Computed values

Within PBEsol (partly with r2SCAN force constants) + T-matrix and Boltzmann transport, Mn on Ga's site in wurtzite GaN (P63mc) (charge +2, 2 unpaired electrons, no free-carrier scattering, 1e20 defects/cm³) (remark: the same calculation in r2SCAN missed its lab check on dopants that give free carriers; leaves out scattering by the defect's spin or reorientation; the change in the bonds probably reaches beyond the atoms calculated; from a small supercell, whose images affect the defect strongly) is found to have a mean phonon-defect scattering rate from the mass change alone (1 THz) of 0.0022 ns⁻¹, a mean phonon-defect scattering rate from the mass change alone (1.5 THz) of 0.011 ns⁻¹, a mean phonon-defect scattering rate from the mass change alone (2 THz) of 0.037 ns⁻¹, a mean phonon-defect scattering rate from the mass change alone (3 THz) of 0.22 ns⁻¹, a mean phonon-defect scattering rate from the mass change alone (4 THz) of 1.2 ns⁻¹ and a mean phonon-defect scattering rate from the mass change alone (6 THz) of 7.1 ns⁻¹.
the transition state of the gas-phase silylation Co(EtCp)2 + SiH4 → Co(EtCp)(SiH3) + EtCpH (quartet path; EtCpH: 1-ethylcyclopentadiene) was studied in ωB97X-D3(BJ), where its H-C distance (forming bond) equals 1.44 Å and its H-C Mayer bond order (forming bond) equals 0.42.